{"formula": "monoclinic HfO2", "case": "complex formed by a Sc-on-Hf substitution and Li in an interstitial position, charge +1, spin 1/2, about C1 symmetry, nucleus: Hf with 7 O at 2.03 to 2.27 Å, 2.27 Å from the atom with the most spin", "xc": "HSE06 hybrid DFT", "remark": "the isotropic part lacks core polarization", "isotropic ¹⁷⁷Hf hyperfine coupling a [MHz]": -11.0, "axial ¹⁷⁷Hf hyperfine coupling b (A∥ = a + 2b) [MHz]": -0.35}
{"formula": "ordered Hf0.5Zr0.5O2", "sg": "Pc, monoclinic", "case": "complex formed by an Al-on-Zr substitution and a W-on-Hf substitution, polar orthorhombic phase, Hf and Zr in alternate (001) planes, charge -1, spin 1, about C1 symmetry, nucleus: Hf with 7 O at 2.05 to 2.24 Å, 3.46 Å from the atom with the most spin", "xc": "DD-PBE0 on HSE06 geometries", "remark": "hardly checked against measurements for such a metal; the isotropic part lacks core polarization", "isotropic ¹⁷⁷Hf hyperfine coupling a [MHz]": 7.07, "axial ¹⁷⁷Hf hyperfine coupling b (A∥ = a + 2b) [MHz]": 0.32}
{"formula": "HfSiO4", "sg": "I41/amd, tetragonal", "case": "complex formed by a N-on-O substitution and a P-on-Si substitution, charge -1, spin 1/2, about C1 symmetry, nucleus: Hf with 8 O at 2.17 to 2.30 Å, with the most spin", "xc": "DD-PBE0 on HSE06 geometries", "remark": "hardly checked against measurements for such a metal; this charge is never the stable one; the orbital term is left out, and may be large; the isotropic part lacks core polarization", "isotropic ¹⁷⁷Hf hyperfine coupling a [MHz]": -143, "axial ¹⁷⁷Hf hyperfine coupling b (A∥ = a + 2b) [MHz]": -19.9}